r²SCAN+rVV10 predicts that the reaction Co(C5H5)* + H2 → CoH* + CpH on a-SiO2/O-Co(C5H5)* with 4.1 OH nm⁻², formed via O-H* + CoCp2 → O-Co(C5H5)* + CpH (lateral cell area: 1.45 nm²) (remark: not checked against measurements; a spin crossing wasn't calculated; one patch of a glass that a learned potential made; the precursor's own reaction is doubtful; the slab has a lower form) has a surface reaction barrier starting from the adsorbed state of 0.77 eV and a transition-state level, with the zero of energy at the separated reactants of 0.27 eV. transition-state theory on optB88-vdW//r²SCAN+rVV10 gives the reaction C8H11O2Si* + H2 → C8H12O2Si + H* at a full inhibitor layer of trimethoxy(phenyl)silane (bound by SiPh(OMe)3 + H* → SiC8H11O2* + CH4O; 1.8 per nm²) on amorphous Al2O3 with 7.2 OH per nm² (1.11 nm² cell, gas at 10 Pa) (remark: r2SCAN+rVV10 missed its lab check on layers' densities and losses; a higher saddle may lie on the way; one patch of a glass that a learned potential made; the slab has a lower form) an Arrhenius activation energy for reaction from the adsorbed state (250 °C) of 2.07 eV, a log10 of the rate constant from the adsorbed state in s⁻¹ at 250 °C of -9.4 and a log10 of the reactive sticking coefficient at 250 °C of -22.7.